DFT results

optPBE-vdW run on monoclinic Ru2Ni6InSi15 (Cm, No. 8) finished: D(E) averaged from about 0.4 eV below to about 0.4 eV above E_F = 0.268 states/eV per atom
mBEEF run on trigonal SrPt2B (P3212, No. 153) finished: D(E) averaged from about 0.4 eV below to about 0.4 eV above E_F = 0.348 states/eV per atom
r2SCAN+SOC run on tetragonal Ba2MgAu4Si3 (P-4m2, No. 115), N(i)[0] center, 40-atom supercell finished: D(E) averaged from about 0.4 eV below to about 0.4 eV above E_F = 0.360 states/eV per atom
HSE06 run on tetragonal YFeC (P42/mmc, No. 131) finished: D(E) averaged from about 0.4 eV below to about 0.4 eV above E_F = 0.287 states/eV per atom, degree of spin polarisation around E_F = 15.66 %, largest on-site spin moment = 2.696 Bohr magnetons
HSE06 run on tetragonal PtNiCu2 (I4/mmm, No. 139), Ni(Cu)[0] center, 32-atom supercell (remark: doubtful: the cells may be in different spin or electronic states, so their differences needn't come from the stated change) finished: D(E) averaged from about 0.4 eV below to about 0.4 eV above E_F = 0.268 states/eV per atom
PBEsol run on cubic HfIrCuAl (F-43m, No. 216), substitutional vanadium impurity at the Hf site, 1-in-8 replacement finished: D(E) averaged from about 0.4 eV below to about 0.4 eV above E_F = 0.559 states/eV per atom
TASK run on orthorhombic Sb4SeTe5 (Imm2, No. 44), Vac(Sb)[0] center (site 2 of 4), 30-atom supercell (remark: doubtful: the cells may differ in a second way, such as a distortion that only some of them made, so their differences needn't come from the stated change) finished: D(E) averaged from about 0.4 eV below to about 0.4 eV above E_F = 0.417 states/eV per atom
r2SCAN+rVV10 run on tetragonal MnFeNi14 (P4/mmm, No. 123), Vac(Ni)[0] center (site 3 of 5), 32-atom supercell finished: D(E) averaged from about 0.4 eV below to about 0.4 eV above E_F = 0.930 states/eV per atom, degree of spin polarisation around E_F = -68.03 %, cell spin magnetic moment = 32.71 Bohr magnetons, largest on-site spin moment = 3.587 Bohr magnetons
r2SCAN+SOC run on monoclinic La4SiAs2Se (P2/m, No. 10) (remark: doubtful: the average over energy may be far from the value at the Fermi level itself, and can even change the other way) finished: D(E) averaged from about 0.4 eV below to about 0.4 eV above E_F = 0.258 states/eV per atom
r2SCAN run on G-phase Ti6Co7Al16 finished: D(E) averaged from about 0.4 eV below to about 0.4 eV above E_F = 0.730 states/eV per atom
LDA run on monoclinic ZrTiTe4 (P2/m, No. 10), In(Ti) center, 1-in-4 replacement finished: D(E) averaged from about 0.4 eV below to about 0.4 eV above E_F = 0.434 states/eV per atom
optB88-vdW run on Cu3Sn (P63/mmc), W substituting for Cu, 1 in 18 finished: D(E) averaged from about 0.4 eV below to about 0.4 eV above E_F = 0.359 states/eV per atom